Calculated properties

| formula | space group | system | functional | remark | result |
|---|---|---|---|---|---|
| Mg<sub>2</sub>Ge | P31m, no. 157 | H<sub>i</sub>[0], supercell size: 27 atoms | r2SCAN | - | density of electronic states g(E) within roughly 0.4 eV on either side of the Fermi level 0.173 states/eV per atom |
| Zr2N2Te | P-3m1 | Ta substituting for Zr, 1 in 12 | r2SCAN+SOC | - | density of electronic states g(E) within roughly 0.4 eV on either side of the Fermi level 0.130 states/eV per atom |
| ordered Sr<sub>2</sub>Al<sub>0.5</sub>Ga<sub>2.5</sub> | Amm2, no. 38 | - | SG4 | - | density of electronic states g(E) within roughly 0.4 eV on either side of the Fermi level 0.614 states/eV per atom |
| NiPt<sub>3</sub>Se<sub>8</sub> | R-3m, no. 166 | Co<sub>Pt</sub>, substitution level 1/12 | rVV10 | - | density of electronic states g(E) within roughly 0.4 eV on either side of the Fermi level 0.323 states/eV per atom |
| Ag<sub>2</sub>SbF<sub>8</sub> | C2/m, no. 12 | - | HSE06 | - | density of electronic states g(E) within roughly 0.4 eV on either side of the Fermi level 0.171 states/eV per atom |
| Pt<sub>2</sub>ScY | P2<sub>1</sub>/m, no. 11 | Ta<sub>Y</sub>, substitution level 1/8 | HSE06 | - | density of electronic states g(E) within roughly 0.4 eV on either side of the Fermi level 0.391 states/eV per atom |
| Mg<sub>4</sub>Ca<sub>3</sub>Ge<sub>4</sub> | C2/m, no. 12 | - | MS0 | - | density of electronic states g(E) within roughly 0.4 eV on either side of the Fermi level 0.136 states/eV per atom |
| Ni<sub>9</sub>Hf<sub>2</sub>Y | C2/m, no. 12 | V<sub>Ni</sub>[0] (site 2 of 3), supercell size: 36 atoms | r2SCAN | - | density of electronic states g(E) within roughly 0.4 eV on either side of the Fermi level 0.904 states/eV per atom |
| Cu<sub>2</sub>BaP<sub>2</sub> | P4/nmm, no. 129 | V<sub>P</sub>[0] (4-fold site), supercell size: 30 atoms | HSE06 | doubtful: the average over energy may be far from the value at the Fermi level itself, and can even change the other way | density of electronic states g(E) within roughly 0.4 eV on either side of the Fermi level 0.278 states/eV per atom |
| Au7Ag3Sn2 | P2/m | Bi substituting for Sn, 1 in 4 | PBEsol | - | density of electronic states g(E) within roughly 0.4 eV on either side of the Fermi level 0.361 states/eV per atom |
| Co13Ga3 | Amm2 | - | EV93 | - | density of electronic states g(E) within roughly 0.4 eV on either side of the Fermi level 1.051 states/eV per atom; spin polarization P close to the Fermi level -65.45 %; maximum atom-resolved spin moment 1.710 μ_B |
| D019 WCo3 | P63/mmc | Nb substituting for W, 1 in 6 | r2SCAN+rVV10 | - | density of electronic states g(E) within roughly 0.4 eV on either side of the Fermi level 0.586 states/eV per atom; spin polarization P close to the Fermi level -3.87 %; total magnetic moment per cell 8.345 μ_B; maximum atom-resolved spin moment 0.651 μ_B |
| W3MoSi8 | P4/mmm | Ti substituting for Mo, 1 in 4 | r2SCAN+rVV10 | - | density of electronic states g(E) within roughly 0.4 eV on either side of the Fermi level 0.160 states/eV per atom |
| A15 SnNb<sub>3</sub> | - | Hf<sub>Nb</sub>, substitution level 1/24 | r2SCAN | - | density of electronic states g(E) within roughly 0.4 eV on either side of the Fermi level 1.091 states/eV per atom |
| Al<sub>4</sub>Pd<sub>2</sub>Mn | C2/m, no. 12 | - | r2SCAN+SOC | - | density of electronic states g(E) within roughly 0.4 eV on either side of the Fermi level 0.357 states/eV per atom; maximum atom-resolved spin moment 3.606 μ_B; maximum absolute site-resolved orbital moment m<sub>orb</sub> 0.020 μ_B |
| ordered Pd<sub>2</sub>ZnSn<sub>0.5</sub>Ge<sub>0.5</sub> | P4/mmm, no. 123 | - | PBEsol | - | density of electronic states g(E) within roughly 0.4 eV on either side of the Fermi level 0.379 states/eV per atom |
| Al<sub>6</sub>Ag | I4/mmm, no. 139 | V<sub>Al</sub>[0] (site 1 of 3), supercell size: 35 atoms | LAK | doubtful | density of electronic states g(E) within roughly 0.4 eV on either side of the Fermi level 0.303 states/eV per atom |
| MgNiSi | I4/mmm | neutral Ni vacancy, 30-atom cell | LDA | - | density of electronic states g(E) within roughly 0.4 eV on either side of the Fermi level 0.445 states/eV per atom |
| Al<sub>2</sub>Zn<sub>13</sub> | R-3m, no. 166 | - | HISS | - | density of electronic states g(E) within roughly 0.4 eV on either side of the Fermi level 0.244 states/eV per atom |
| NbZrHf<sub>2</sub>N<sub>4</sub> | Pmm2, no. 25 | - | OFR2 | - | density of electronic states g(E) within roughly 0.4 eV on either side of the Fermi level 0.330 states/eV per atom |
| BiPd<sub>2</sub> | Cmc2<sub>1</sub>, no. 36 | - | AM05 | - | density of electronic states g(E) within roughly 0.4 eV on either side of the Fermi level 0.377 states/eV per atom |
| A15 InNb<sub>3</sub> | - | Hg<sub>In</sub>, substitution level 1/8 | WC | - | density of electronic states g(E) within roughly 0.4 eV on either side of the Fermi level 1.326 states/eV per atom |
| Pt<sub>8</sub>Ta | I4/mmm, no. 139 | - | TM | - | density of electronic states g(E) within roughly 0.4 eV on either side of the Fermi level 0.785 states/eV per atom |
| Ga<sub>4</sub>Rh<sub>3</sub>IrLa<sub>2</sub> | C222, no. 21 | Y<sub>La</sub>, substitution level 1/6 | HSE06 | - | density of electronic states g(E) within roughly 0.4 eV on either side of the Fermi level 0.404 states/eV per atom |
| Li2IrBr4Cl2 | P-1 | - | r2SCAN+D3(BJ) | - | density of electronic states g(E) within roughly 0.4 eV on either side of the Fermi level 0.640 states/eV per atom; energy of mixing ΔE<sub>mix</sub> (reference states: Li<sub>2</sub>IrCl<sub>6</sub> and Li<sub>2</sub>IrBr<sub>6</sub>, both in space group R-3) 0.908 meV atom⁻¹ |
| TaMo3 | P4/nmm | - | r2SCAN+SOC | - | density of electronic states g(E) within roughly 0.4 eV on either side of the Fermi level 0.437 states/eV per atom |
| Au<sub>4</sub>VSc | P4/mmm, no. 123 | Vac<sub>V</sub>[0], supercell size: 24 atoms | v2-sregTM | - | density of electronic states g(E) within roughly 0.4 eV on either side of the Fermi level 0.492 states/eV per atom; spin polarization P close to the Fermi level 14.71 %; total magnetic moment per cell 5.005 μ_B; maximum atom-resolved spin moment 2.078 μ_B |
| Ta<sub>3</sub>Zr<sub>2</sub>C<sub>5</sub> | C2/m, no. 12 | - | r2SCAN | - | density of electronic states g(E) within roughly 0.4 eV on either side of the Fermi level 0.262 states/eV per atom |
| Ta3Mo | P-1 | neutral Mo vacancy, 32-atom cell | r2SCAN+SOC | - | density of electronic states g(E) within roughly 0.4 eV on either side of the Fermi level 1.041 states/eV per atom |
| MgLaRh4 | F-43m | neutral Mg-on-La antisite, 24-atom cell | HSE06 | - | density of electronic states g(E) within roughly 0.4 eV on either side of the Fermi level 0.583 states/eV per atom |
| CaLa2RhS6 | R-3 | - | HSE06 | - | density of electronic states g(E) within roughly 0.4 eV on either side of the Fermi level 0.425 states/eV per atom |
| CuPd<sub>5</sub>Mg<sub>4</sub> | P4/mmm, no. 123 | Pt<sub>Pd</sub> (next to 4 Cu, 4 Mg and 6 Pd), substitution level 1/20 | PBEsol | - | density of electronic states g(E) within roughly 0.4 eV on either side of the Fermi level 0.307 states/eV per atom |